We ran LDA on PdPtAu2 (space group P-6m2) (superlattice with a 3 + 3 repeat) and found that its E_f is 0.0 eV per atom.
When TiCrCo2Sb2 (space group R3m) is calculated with PBEsol, the E_f is -0.3 eV per atom.
We ran PBEsol on TaNbN2 (space group Imm2) (1 + 1 superlattice) and found that its E_f is -1.3 eV per atom.
When HfCoNi (space group P-4m2) (superlattice with a 2 + 2 repeat) is calculated with PET-OMat-S (machine-learned potential), the E_f is -0.4 eV per atom.